When CaPdO3 [P6322] is calculated with PBEsol+DMFT, the largest lasting moment of a d shell in the paramagnet is 0.022 μB and the largest instantaneous moment of a d shell is 1.107 μB. We ran HSE06 on V2Al [I4/mmm] and found that its volume is 13.9 Å³ per atom. When HfFe5 [P2/m, no. 10] is calculated with r²SCAN, the magnetic moment is 1.85 μB per atom. We ran r²SCAN+rVV10 on Mg3V2O8 [R-3m] and found that its formation energy is -2.86 eV per atom. We ran r²SCAN on rock-salt ZrO [Fm-3m] and found that its density of states within about 0.4 eV of the Fermi level is 0.460 states/eV per atom and its highest zone-centre vibration of the computed cell is 403.4 cm⁻¹. When SrFe2O6 [P-31m, no. 162] is calculated with OFR2 (remark: not the ground state), the hole mass (harmonic mean over directions) is 3.646 m_e and the largest spin moment on one atom is 2.228 μB. We ran r²SCAN on K2ScInO4 [P2/m, no. 10] (remark: doubtful) and found that its hole mass (harmonic mean over directions) is 1.304 m_e. When Ba2AuBi [Fm-3m, no. 225] is calculated with vdW-DF2, the formation energy is -1.09 eV per atom. We ran MACE-MPA-0 (machine-learned potential) on AgGaAl5 [P4/mmm, no. 123] and found that its formation energy is 0.06 eV per atom. We ran GGA-PBEsol on potassium hexafluorotantalate (KTaF6) [R-3m, no. 166] and found that its volume is 16.1 Å³ per atom. We ran PET-MAD-S 1.6 (machine-learned potential) on NbRh2Al [P4/mmm, no. 123] (remark: without LO-TO splitting) and found that its highest zone-center phonon is 339 cm⁻¹. We ran r²SCAN on KRb3BrCl3F4 [Amm2, no. 38] and found that its formation energy is -2.01 eV per atom. We ran r²SCAN on ScGaAl2N4 [R3m, no. 160] and found that its hole mass (harmonic mean over directions) is 0.744 m_e. When TaNiSi [F-43m, no. 216] (external pressure of 20 GPa) is calculated with r²SCAN (remark: doubtful: two programs disagree under PBEsol), the phonon-limited resistivity at 300 K is 79.2 μΩ cm. When BiGaSb2S6 [R3m, no. 160] is calculated with HSE06+D3(BJ), the electron effective mass is 0.28 electron masses. When wurtzite AlAs [P63mc] (+2.4% uniaxial strain along [0001], other dimensions held) is calculated with r²SCAN, the mean distance to the nearest neighbour is 2.469 Å, the shortest distance from As to its first shell of neighbours is 2.469 Å and the longest distance from As to its first shell of neighbours is 2.506 Å.